rev-vdW-DF2 gives a substitutional In impurity at the Tl site (6-fold site) in Nb₂Tl₅S₄Br₉ in C2/m, monoclinic (substitution level 1/10) (remark: doubtful: it includes the strain energy of another functional's geometry) a substitutional energy of 0.33 eV. SOGGA predicts that a substitutional Na impurity at the Ga site in chalcopyrite CuGaS₂ in I4̄2d, tetragonal (substitution level 1/8) (remark: doubtful: the moment doesn't fit the electron count, so bands are partly filled on this k-mesh) has a calculated largest gap near EF of 0.980 eV and a calculated E_LUMO − E_HOMO of 0.000 eV. As measured, undoped CuGaS2 (chalcopyrite, I-42d) has a band gap of 2.4 eV (300 K). r²SCAN gives intermetallic TiCuAl₅ in Cm, monoclinic an average DOS within approximately ±0.4 eV of the Fermi level of 0.543 states/eV per atom. revTPSS gives the rubidium strontium zinc sulfide Rb₂SrZn₂S₄ in C2/m, monoclinic (remark: doubtful: it includes the strain energy of another functional's geometry) a formation energy from the elements of -1.27 eV/atom. WC gives the neutral P self-interstitial in Y₈ZnP₃Te₄ in R3̄m, rhombohedral (32-atom supercell) an average DOS within approximately ±0.4 eV of the Fermi level of 0.424 states/eV per atom. DFT-LDA gives intermetallic AgCu₄Al₃ in Pmma, orthorhombic an average DOS within approximately ±0.4 eV of the Fermi level of 0.237 states/eV per atom. MACE-MPA-0 (machine-learned potential) predicts that the (100) face of intermetallic La₃Al₂Sn₂ in Immm, orthorhombic (11.0 Å thick film) has a surface energy γ of 0.84 J/m². TASK gives the (100) face of hafnium silver germanide HfAgGe₂ in P4/nmm, tetragonal (7.7 Å thick film) an average DOS within approximately ±0.2 eV of the Fermi level of 0.434 states/eV per atom. GGA-PBEsol gives the (112̄0) face of Cd₃Hg₂STe₄ in R3m, rhombohedral (4.5 Å thick film) a conduction band minimum below the vacuum level of 3.59 eV. GGA-PBEsol predicts that the neutral S self-interstitial in gold niobium sulfide AuNbS₃ in Cmcm, orthorhombic (30-atom supercell) has an average DOS within approximately ±0.4 eV of the Fermi level of 0.241 states/eV per atom. HSE12 gives a substitutional Al impurity at the Si site in titanium nickel silicide TiNi₂Si₂ in I4/mmm, tetragonal (5.56% Al doping) an average DOS within approximately ±0.4 eV of the Fermi level of 0.437 states/eV per atom. MS-PBEl predicts that B₅PAs₃Sb in R3m, rhombohedral has a calculated bandgap of 0.68 eV. DFT-LDA predicts that the (112̄0) face of hafnium zirconium niobium nitride Hf₂ZrNbN₄ in R3̄m, rhombohedral (7.9 Å thick film) has a calculated bandgap of 0.00 eV. r²SCAN gives Sn₇SiGe₈ in P1, triclinic an a of 4.282 Å, a cell parameter along the b axis of 7.397 Å and a c-axis length of 14.64 Å. r²SCAN predicts that the (110) face of intermetallic FeCo₄Pt₅ in Pmmm, orthorhombic (4.3 Å thick film) has a surface energy γ of 1.81 J/m². optPBE-vdW gives the (112̄0) face of intermetallic PdAu₃Sn₆ in P3m1, trigonal (9.0 Å thick film) (remark: doubtful: it includes the strain energy of another functional's geometry) a surface energy γ of 0.58 J/m². HSE gives the (010) face of cadmium zinc telluride Cd₂ZnTe₃ in Cc, monoclinic (20.2 Å thick film) an IP of 5.74 eV. HSE12s predicts that the (100) surface of VW4Si3 in I4/mcm (9.6 Å film) has a calculated bandgap of 0.00 eV. rev-vdW-DF2 gives a neutral Ta monovacancy in intermetallic Ta₂NbRu in Fm3̄m, cubic (supercell size: 32 atoms, reference: pure elements) (remark: doubtful: it includes the strain energy of another functional's geometry) a defect formation enthalpy ΔHf of 4.08 eV. HSEsol gives the (001) face of calcium cobalt fluoride CaCoF₄ in I4₁/a, tetragonal (5.5 Å thick film) an IP of 7.39 eV. BLYP predicts that the lanthanum copper cobalt phosphide LaCuCoP₂ in I4̄m2, tetragonal (remark: doubtful: it includes the strain energy of another functional's geometry) has a formation energy from the elements of -0.60 eV/atom. HSE gives a neutral As-on-Co antisite in CoAsS in Pmn21 (24-atom cell) an average DOS within approximately ±0.4 eV of the Fermi level of 0.149 states/eV per atom. DFT-LDA gives the (100) face of Pb₃Sn₂SeTe₄ in Imm2, orthorhombic (8.9 Å thick film) an IP of 4.67 eV. r2SCANh gives a neutral O monovacancy (4-fold site) in Al₃PO₇ in R3m, rhombohedral (33-atom supercell) a calculated largest gap near EF of 5.684 eV and a calculated E_LUMO − E_HOMO of 5.684 eV. GGA-PBEsol predicts that the titanium niobium nitride Ti₃NbN in Pm3̄m, cubic has an average DOS within approximately ±0.4 eV of the Fermi level of 0.682 states/eV per atom. r2SCAN+D4 gives BaAlP₂O₈ in P3̄m1, trigonal a formation energy from the elements of -2.78 eV/atom. GGA-PBEsol predicts that a substitutional Sb impurity at the S site in Mg₆SSe₅ in C2/m, monoclinic (substitution level 1/4) (remark: doubtful) has a net μ_spin per cell of 0.333 μ_B and a largest atomic spin magnetic moment of 0.092 μ_B. HSE gives the (100) face of scandium rhodium silicide ScRh₂Si₂ in I4/mmm, tetragonal (5.9 Å thick film) a work function φ of 4.47 eV. r2SCAN+rVV10 predicts that the (112̄0) face of magnesium yttrium cobalt oxide MgY₂CoO₆ in R3̄, rhombohedral (5.4 Å thick film) has a largest atomic spin magnetic moment of 2.119 μ_B. GGA-PBEsol gives the (010) face of intermetallic Au₃In₂Sn in P2₁/m, monoclinic (7.7 Å thick film) a work function φ of 4.03 eV. BEEF-vdW predicts that intermetallic AgSn₂ in I4/mmm, tetragonal has an average DOS within approximately ±0.4 eV of the Fermi level of 0.397 states/eV per atom. HSE predicts that the (001) surface of La2PdNiCu in P21/m (14.0 Å film) has an average DOS within approximately ±0.2 eV of the Fermi level of 0.490 states/eV per atom.